DFT results

| Compound | Symmetry | Case | Method | Remark | Mean outward shift of the defect site's first shell of neighbours [Å] | Largest shift of a host atom [Å] |
|---|---|---|---|---|---|---|
| Ca1 Cu6 Mg6 | C2/m | neutral V(Cu) defect (site 1 of 2), 26-atom cell | r2SCAN | - | -0.011 | 0.327 |
| Cd4 S3 Se2 Zn1 | Cm | neutral V(Cd) defect (site 2 of 4), 30-atom cell | r2SCAN | - | -0.396 | 0.854 |
| In4AlP2As3 | P1 | neutral In vacancy (site 2 of 4), 30-atom cell | r2SCAN | - | -0.129 | 0.256 |
| Ge1 Si11 | P31m | neutral Ge(Si) defect (site 4 of 5), 36-atom cell | r2SCAN | - | 0.032 | 0.036 |
| C2 Cr1 N2 Ti3 | P4mm | neutral V(Cr) defect, 32-atom cell | r2SCAN | - | 0.090 | 0.102 |
| Al8 Ca1 Mn4 | Immm | neutral Ca(Al) defect (12-fold site), 26-atom cell | r2SCAN | doubtful | 0.084 | 0.215 |
| Ag2 Br4 Li1 Rb1 | I222 | neutral V(Ag) defect, 32-atom cell | r2SCAN | - | 0.240 | 0.430 |
| As2 Cs2 Ge1 | Ibam | neutral Ge(As) defect, 30-atom cell | r2SCAN | - | -0.008 | 0.091 |
| Au1 Si2 Sr1 Zn1 | I-4m2 | neutral V(Sr) defect, 25-atom cell | r2SCAN | - | -0.036 | 0.093 |
| Ga2 Mn1 Ni1 Rh4 | P4/mmm | neutral V(Ga) defect (site 2 of 2), 32-atom cell | PBEsol | - | -0.057 | 0.057 |
| Ag1 Au1 K4 P2 | C2/m | neutral V(K) defect, 32-atom cell | r2SCAN | - | -0.082 | 0.569 |
| Zn4S3Se | Cm | neutral S vacancy (site 5 of 6), 32-atom cell | HSE06 | - | -0.107 | 0.653 |